Relaxed structures from a DFT study of these cases:
- a bilayer of H-MoSeTe (Te-Mo-Se from the bottom) on H-MoSeTe (Se-Mo-Te from the bottom) in AbA BcB stacking; sites lettered from the bottom, anions in capitals
- a bilayer of H-MoSeTe (Te-Mo-Se from the bottom) on H-MoSeTe (Se-Mo-Te from the bottom) midway between AbA BcB and AbA CaC stacking; sites lettered from the bottom, anions in capitals
- a bilayer of H-MoSeTe (Te-Mo-Se from the bottom) on H-MoSeTe (Se-Mo-Te from the bottom) in AbA AbA stacking; sites lettered from the bottom, anions in capitals
- a bilayer of H-MoSeTe (Te-Mo-Se from the bottom) on H-MoSeTe (Se-Mo-Te from the bottom) sliding from AbA BcB to AbA CaC stacking; sites lettered from the bottom, anions in capitals
- a bilayer of H-MoSeTe (Te-Mo-Se from the bottom) on H-MoSeTe (Se-Mo-Te from the bottom) with its upper layer shifted 1/6 of the cell's long diagonal from AbA AbA stacking; sites lettered from the bottom, anions in capitals
- a bilayer of H-MoSeTe (Te-Mo-Se from the bottom) on H-MoSeTe (Se-Mo-Te from the bottom) with its upper layer shifted 5/12 of the cell's long diagonal from AbA AbA stacking; sites lettered from the bottom, anions in capitals

They can include metastable forms, forms that only their symmetry keeps from distorting, and reference structures, such as a clean host or a free molecule. Many lattices were held, and may come from another functional.

A free-standing sheet (2 Mo, 2 Se and 2 Te atoms), relaxed in r2SCAN+rVV10:
6
Lattice="2.9605 -1.7092 0 2.9605 1.7092 0 0 0 25" pbc="T T F"
Se 0 0 6.894
Mo 1.974 0 8.502
Te 0 0 10.357
Te 0 0 14.643
Mo 1.974 0 16.498
Se 0 0 18.106

A free-standing sheet (2 Mo, 2 Se and 2 Te atoms), relaxed in r2SCAN+rVV10 with the layers' lateral shift held:
6
Lattice="2.9605 -1.7092 0 2.9605 1.7092 0 0 0 25" pbc="T T F"
Se 0.003 0 7.026
Mo 1.974 0 8.634
Te 5.917 0 10.49
Te 0.99 0 14.511
Mo 2.96 0 16.366
Se 0.984 0 17.974

A free-standing sheet (2 Mo, 2 Se and 2 Te atoms), relaxed in r2SCAN+rVV10:
6
Lattice="2.9605 -1.7092 0 2.9605 1.7092 0 0 0 25" pbc="T T F"
Se 0 0 7.197
Mo 1.974 0 8.805
Te 0 0 10.661
Te 1.974 0 14.34
Mo 3.947 0 16.195
Se 1.974 0 17.803

A free-standing sheet (2 Mo, 2 Se and 2 Te atoms), relaxed in r2SCAN+rVV10 with the layers' lateral shift held:
6
Lattice="2.9605 -1.7092 0 2.9605 1.7092 0 0 0 25" pbc="T T F"
Se 5.92 0 7.169
Mo 1.974 0 8.777
Te 0.002 0 10.633
Te 2.466 0 14.368
Mo 4.441 0 16.223
Se 2.468 0 17.831

A free-standing sheet (2 Mo, 2 Se and 2 Te atoms), relaxed in r2SCAN+rVV10 with the layers' lateral shift held:
6
Lattice="2.9605 -1.7092 0 2.9605 1.7092 0 0 0 25" pbc="T T F"
Se 0 0 7.138
Mo 1.974 0 8.746
Te 0 0 10.601
Te 2.961 0 14.399
Mo 4.934 0 16.254
Se 2.96 0 17.862

A free-standing sheet (1 Mo, 1 Se and 1 Te atoms), relaxed in r2SCAN+rVV10:
3
Lattice="2.9398 -1.7092 0 2.9398 1.7092 0 0 0 18" pbc="T T F"
Se 5.879 0 7.265
Mo 1.962 0 8.877
Te 5.879 0 10.735

A free-standing sheet (1 Mo, 1 Se and 1 Te atoms), relaxed in r2SCAN+rVV10:
3
Lattice="2.9812 -1.7092 0 2.9812 1.7092 0 0 0 18" pbc="T T F"
Se 0.001 0 7.273
Mo 1.986 0 8.877
Te 0.001 0 10.726

A free-standing sheet (2 Mo, 2 Se and 2 Te atoms), relaxed in rev-vdW-DF2:
6
Lattice="2.952 -1.7043 0 2.952 1.7043 0 0 0 25" pbc="T T F"
Se 0 0 6.911
Mo 1.968 0 8.535
Te 0 0 10.41
Te 0 0 14.59
Mo 1.968 0 16.465
Se 0 0 18.089

A free-standing sheet (2 Mo, 2 Se and 2 Te atoms), relaxed in rev-vdW-DF2 with the layers' lateral shift held:
6
Lattice="2.952 -1.7043 0 2.952 1.7043 0 0 0 25" pbc="T T F"
Se 0.003 0 7.037
Mo 1.968 0 8.662
Te 5.9 0 10.537
Te 0.987 0 14.463
Mo 2.952 0 16.338
Se 0.981 0 17.963

A free-standing sheet (2 Mo, 2 Se and 2 Te atoms), relaxed in rev-vdW-DF2:
6
Lattice="2.952 -1.7043 0 2.952 1.7043 0 0 0 25" pbc="T T F"
Se 0 0 7.227
Mo 1.968 0 8.852
Te 0 0 10.727
Te 1.968 0 14.274
Mo 3.936 0 16.147
Se 1.968 0 17.773

A free-standing sheet (2 Mo, 2 Se and 2 Te atoms), relaxed in rev-vdW-DF2 with the layers' lateral shift held:
6
Lattice="2.952 -1.7043 0 2.952 1.7043 0 0 0 25" pbc="T T F"
Se 5.902 0 7.189
Mo 1.968 0 8.813
Te 0.002 0 10.688
Te 2.459 0 14.312
Mo 4.428 0 16.186
Se 2.461 0 17.811

A free-standing sheet (2 Mo, 2 Se and 2 Te atoms), relaxed in rev-vdW-DF2 with the layers' lateral shift held:
6
Lattice="2.952 -1.7043 0 2.952 1.7043 0 0 0 25" pbc="T T F"
Se 0 0 7.165
Mo 1.968 0 8.79
Te 0 0 10.665
Te 2.952 0 14.335
Mo 4.92 0 16.21
Se 2.952 0 17.835

A free-standing sheet (1 Mo, 1 Se and 1 Te atoms), relaxed in rev-vdW-DF2:
3
Lattice="2.9313 -1.7043 0 2.9313 1.7043 0 0 0 18" pbc="T T F"
Se 5.862 0 7.248
Mo 1.956 0 8.877
Te 5.862 0 10.753

A free-standing sheet (1 Mo, 1 Se and 1 Te atoms), relaxed in rev-vdW-DF2:
3
Lattice="2.9727 -1.7043 0 2.9727 1.7043 0 0 0 18" pbc="T T F"
Se 0.001 0 7.256
Mo 1.98 0 8.877
Te 0.001 0 10.744

A free-standing sheet (2 Mo, 2 Se and 2 Te atoms), relaxed in optB86b-vdW:
6
Lattice="2.949 -1.7026 0 2.949 1.7026 0 0 0 25" pbc="T T F"
Se 0 0 6.909
Mo 1.966 0 8.534
Te 0 0 10.409
Te 0 0 14.591
Mo 1.966 0 16.466
Se 0 0 18.091

A free-standing sheet (2 Mo, 2 Se and 2 Te atoms), relaxed in optB86b-vdW with the layers' lateral shift held:
6
Lattice="2.949 -1.7026 0 2.949 1.7026 0 0 0 25" pbc="T T F"
Se 0.003 0 7.035
Mo 1.966 0 8.66
Te 5.894 0 10.535
Te 0.986 0 14.465
Mo 2.949 0 16.34
Se 0.98 0 17.965

A free-standing sheet (2 Mo, 2 Se and 2 Te atoms), relaxed in optB86b-vdW:
6
Lattice="2.949 -1.7026 0 2.949 1.7026 0 0 0 25" pbc="T T F"
Se 0 0 7.224
Mo 1.966 0 8.849
Te 0 0 10.725
Te 1.966 0 14.276
Mo 3.932 0 16.15
Se 1.966 0 17.776

A free-standing sheet (2 Mo, 2 Se and 2 Te atoms), relaxed in optB86b-vdW with the layers' lateral shift held:
6
Lattice="2.949 -1.7026 0 2.949 1.7026 0 0 0 25" pbc="T T F"
Se 5.896 0 7.186
Mo 1.966 0 8.811
Te 0.002 0 10.687
Te 2.456 0 14.314
Mo 4.424 0 16.188
Se 2.459 0 17.814

A free-standing sheet (2 Mo, 2 Se and 2 Te atoms), relaxed in optB86b-vdW with the layers' lateral shift held:
6
Lattice="2.949 -1.7026 0 2.949 1.7026 0 0 0 25" pbc="T T F"
Se 0 0 7.159
Mo 1.966 0 8.784
Te 0 0 10.66
Te 2.949 0 14.34
Mo 4.915 0 16.216
Se 2.949 0 17.841

A free-standing sheet (1 Mo, 1 Se and 1 Te atoms), relaxed in optB86b-vdW:
3
Lattice="2.9284 -1.7026 0 2.9284 1.7026 0 0 0 18" pbc="T T F"
Se 5.856 0 7.247
Mo 1.954 0 8.877
Te 5.856 0 10.753

A free-standing sheet (1 Mo, 1 Se and 1 Te atoms), relaxed in optB86b-vdW:
3
Lattice="2.9696 -1.7026 0 2.9696 1.7026 0 0 0 18" pbc="T T F"
Se 0.001 0 7.256
Mo 1.978 0 8.877
Te 0.001 0 10.744

A free-standing sheet (2 Mo, 2 Se and 2 Te atoms), relaxed in LDA:
6
Lattice="2.9054 -1.6775 0 2.9054 1.6775 0 0 0 25" pbc="T T F"
Se 0 0 6.928
Mo 1.937 0 8.535
Te 0 0 10.394
Te 0 0 14.606
Mo 1.937 0 16.465
Se 0 0 18.072

A free-standing sheet (2 Mo, 2 Se and 2 Te atoms), relaxed in LDA with the layers' lateral shift held:
6
Lattice="2.9054 -1.6775 0 2.9054 1.6775 0 0 0 25" pbc="T T F"
Se 0.002 0 7.073
Mo 1.937 0 8.679
Te 5.808 0 10.54
Te 0.971 0 14.461
Mo 2.905 0 16.32
Se 0.966 0 17.927

A free-standing sheet (2 Mo, 2 Se and 2 Te atoms), relaxed in LDA:
6
Lattice="2.9054 -1.6775 0 2.9054 1.6775 0 0 0 25" pbc="T T F"
Se 0 0 7.305
Mo 1.937 0 8.911
Te 0 0 10.773
Te 1.937 0 14.228
Mo 3.874 0 16.087
Se 1.937 0 17.695

A free-standing sheet (2 Mo, 2 Se and 2 Te atoms), relaxed in LDA with the layers' lateral shift held:
6
Lattice="2.9054 -1.6775 0 2.9054 1.6775 0 0 0 25" pbc="T T F"
Se 5.809 0 7.259
Mo 1.937 0 8.866
Te 0.002 0 10.727
Te 2.42 0 14.274
Mo 4.358 0 16.133
Se 2.422 0 17.741

A free-standing sheet (2 Mo, 2 Se and 2 Te atoms), relaxed in LDA with the layers' lateral shift held:
6
Lattice="2.9054 -1.6775 0 2.9054 1.6775 0 0 0 25" pbc="T T F"
Se 0 0 7.224
Mo 1.937 0 8.831
Te 0 0 10.691
Te 2.906 0 14.309
Mo 4.842 0 16.169
Se 2.905 0 17.776

A free-standing sheet (1 Mo, 1 Se and 1 Te atoms), relaxed in LDA:
3
Lattice="2.8851 -1.6775 0 2.8851 1.6775 0 0 0 18" pbc="T T F"
Se 5.769 0 7.263
Mo 1.925 0 8.875
Te 5.769 0 10.737

A free-standing sheet (1 Mo, 1 Se and 1 Te atoms), relaxed in LDA:
3
Lattice="2.9258 -1.6775 0 2.9258 1.6775 0 0 0 18" pbc="T T F"
Se 0.001 0 7.272
Mo 1.949 0 8.875
Te 0.001 0 10.728

A free-standing sheet (2 Mo, 2 Se and 2 Te atoms), relaxed in r2SCAN+rVV10 with the layers' lateral shift held:
6
Lattice="2.9605 -1.7092 0 2.9605 1.7092 0 0 0 25" pbc="T T F"
Se 2.96 1.706 7.097
Mo 1.974 -0.001 8.704
Te 2.961 -1.705 10.56
Te 2.961 0.423 14.44
Mo 4.934 0.428 16.296
Se 2.96 0.431 17.903
